Calculated properties

OsPt2 in Immm, (0 3 1) slab; r²SCAN; work function 5.66 eV
CoCuZnGa in F-43m, (1 1 0) slab; r²SCAN; work function 4.81 eV
Zr2N2Te in P-3m1, (0001) slab; r²SCAN; work function 5.18 eV
AlIr2O6 in P21/c, (011) surface; r²SCAN; work function 6.02 eV
V5Mn4Fe2 in I4/mmm, (1 0 7) slab; r²SCAN; work function 4.06 eV
RaMgSi in P4/nmm, (001) surface; r²SCAN; work function 1.57 eV
TiIrP in F-43m, (110) surface; r²SCAN; work function 3.95 eV
Au5Bi2Sb4 in C2/c, (001) surface; r2SCAN+D4; work function 4.52 eV
TiIr4Ga3 in Im-3m, (2 1 1) slab; r²SCAN; work function 4.92 eV
Hf6C2N5 in P-3m1, (0001) surface; r²SCAN; work function 7.33 eV
LaNiIr in Imma, (011) surface, no spin; r²SCAN; work function 2.94 eV
W4BeB4 in Cmcm, (1 1 1) slab; r²SCAN; work function 4.74 eV
Ti2Mo2GeC3 in P6_3/mmc, (10-10) slab; r²SCAN; work function 3.87 eV
TiV4MnRu2 in P4/mmm, (113) surface; r²SCAN; work function 3.72 eV
Pt4Cu2ZnAl in Cmmm, (0 2 1) slab; r²SCAN; work function 4.82 eV
TbCoGe2 in Cmcm, (001) surface, no spin; r²SCAN; work function 4.20 eV
Mn2Co3Al in Cmmm, (1 0 0) slab; r²SCAN; work function 4.49 eV
LiNi2Ga3 in P4/mmm, (110) surface, no spin; r²SCAN; work function 4.16 eV
Sc4Ge2AsSe in R-3m, (01-18) slab; r²SCAN; work function 4.44 eV
LaMgCo4 in F-43m, (1 0 0) slab; r²SCAN; work function 3.54 eV
ScTi3N4 in Cmmm, (2 0 1) slab; r²SCAN; work function 2.50 eV
Mn2Rh3Bi in P-3m1, (10-13) slab; r²SCAN; work function 4.22 eV
Sr3Mg3Al8 in Immm, (0 0 1) slab; r²SCAN; work function 3.25 eV
L10 PdAu in P4/mmm, (110) surface; r²SCAN; work function 5.31 eV